r²SCAN gives uranium manganese carbide (U2Mn2C3) (space group #12) a real dielectric function ε1(633 nm) of -0.23 and an Im(ε) at 633 nm of 25.

r²SCAN predicts that Hf2AuAl intermetallic (space group #123) has a real dielectric function ε1(633 nm) of -2.5 and an Im(ε) at 633 nm of 18.

r²SCAN gives D03 Fe3Co (space group Fm-3m) a real dielectric function ε1(633 nm) of -1.9 and an Im(ε) at 633 nm of 22.

r²SCAN predicts that SrAu2Zn4 intermetallic (space group #136) has a real dielectric function ε1(633 nm) of -11 and an Im(ε) at 633 nm of 21.

r²SCAN gives Mg2Pt (space group I4/mcm) a real dielectric function ε1(633 nm) of -7.8 and an Im(ε) at 633 nm of 8.4.

r²SCAN gives strontium iridium oxide (Sr5Ir6O18) (space group #204) a real dielectric function ε1(633 nm) of 3.8 and an Im(ε) at 633 nm of 0.87.

r²SCAN predicts that calcium platinum nitride (Ca4Pt2N) (space group #139) has a real dielectric function ε1(633 nm) of 8.5 and an Im(ε) at 633 nm of 12.

r²SCAN gives WNi6Cu intermetallic (space group #123) a real dielectric function ε1(633 nm) of -9.1 and an Im(ε) at 633 nm of 35.

r²SCAN predicts that MoRh5Pt2 intermetallic (space group #55) has a real dielectric function ε1(633 nm) of -28 and an Im(ε) at 633 nm of 45.

r²SCAN predicts that palladium platinum boride (Pd2Pt5B2) (space group #2) has a real dielectric function ε1(633 nm) of -9.4 and an Im(ε) at 633 nm of 17.

r²SCAN gives Ca6Mg5Sn intermetallic (space group #65) a real dielectric function ε1(633 nm) of -7.8 and an Im(ε) at 633 nm of 13.

r²SCAN gives Sr2NiPdAl4 intermetallic (space group #38) a real dielectric function ε1(633 nm) of -3.4 and an Im(ε) at 633 nm of 9.0.

r²SCAN gives Y3RhIn2Al3 intermetallic (space group #189) a real dielectric function ε1(633 nm) of 2.0 and an Im(ε) at 633 nm of 22.

r²SCAN gives La2MgZn4Al3 intermetallic (space group #115) a real dielectric function ε1(633 nm) of -1.0 and an Im(ε) at 633 nm of 26.

r²SCAN gives TiTaWRu intermetallic (space group #99) a real dielectric function ε1(633 nm) of 1.2 and an Im(ε) at 633 nm of 29.

r²SCAN predicts that barium gold aluminum silicide (Ba2AuAl4Si3) (space group #115) has a real dielectric function ε1(633 nm) of -0.59 and an Im(ε) at 633 nm of 21.

r²SCAN predicts that Hf3NiRhAuAl3 (space group #174) has a real dielectric function ε1(633 nm) of 2.6 and an Im(ε) at 633 nm of 26.

r²SCAN gives La3Ga intermetallic (space group #221) a real dielectric function ε1(633 nm) of -13 and an Im(ε) at 633 nm of 32.

r²SCAN gives Rh2Ir3Pt2 intermetallic (space group #65) a real dielectric function ε1(633 nm) of -30 and an Im(ε) at 633 nm of 35.

r²SCAN predicts that Sc4Pd2CuAg (space group R-3m) has a real dielectric function ε1(633 nm) of -4.0 and an Im(ε) at 633 nm of 5.8.

r²SCAN gives ScMoAl intermetallic (space group #38) a real dielectric function ε1(633 nm) of -2.0 and an Im(ε) at 633 nm of 23.

r²SCAN gives iridium niobium silicide (Ir2NbSi) (space group #63) a real dielectric function ε1(633 nm) of 8.3 and an Im(ε) at 633 nm of 32.

r²SCAN predicts that Mg2NiIr intermetallic (space group #225) has a real dielectric function ε1(633 nm) of -11 and an Im(ε) at 633 nm of 15.

r²SCAN predicts that La2AgAu3In4 intermetallic (space group #115) has a real dielectric function ε1(633 nm) of -6.5 and an Im(ε) at 633 nm of 16.